First-principles data

We ran AM05 on PtRhCu6 in P4/mmm and found that its electronic density of states near the Fermi level (within about 0.2 eV) is 0.678 states/eV per atom.

When AgYAl in P63/mmc, no. 194 (on the lattice of MgYAl) is calculated with LAK, the electronic density of states near the Fermi level (within about 0.2 eV) is 0.534 states/eV per atom.

When B3GaSb4 in P3m1, no. 156 is calculated with DFT-PBEsol, the electronic density of states near the Fermi level (within about 0.2 eV) is 0.154 states/eV per atom.

When NbCuNi6 in Cmmm is calculated with MN15-L, the electronic density of states near the Fermi level (within about 0.2 eV) is 0.991 states/eV per atom.

When MgHf4InN2 in P-6m2, no. 187 is calculated with DFT (r2SCAN), the electronic density of states near the Fermi level (within about 0.2 eV) is 0.403 states/eV per atom.

When Hf3TiCN3 in P4mm is calculated with DFT-PBEsol, the electronic density of states near the Fermi level (within about 0.2 eV) is 0.316 states/eV per atom, the VRH shear modulus G is 182.1 GPa, the Young's modulus E in the Hill approximation is 445.6 GPa, the C11 is 503.7 GPa, the C12 is 198.3 GPa and the C13 is 108.6 GPa.

When Sn3Pb3Si2 in P3m1 (+1% biaxial strain in the (0001) plane, other dimensions held) is calculated with hybrid DFT (HSE06), the electronic density of states near the Fermi level (within about 0.2 eV) is 0.139 states/eV per atom, the ΔE vs. the undeformed cell is 2.121 meV atom⁻¹ and the mean in-plane stress (negative in compression) is 1.006 GPa.

We ran DFT (r2SCAN) on niobium disulphide in R-3m, no. 166 and found that its electronic density of states near the Fermi level (within about 0.2 eV) is 0.613 states/eV per atom and its avg. Fermi velocity v_F is 4.409 10⁵ m/s.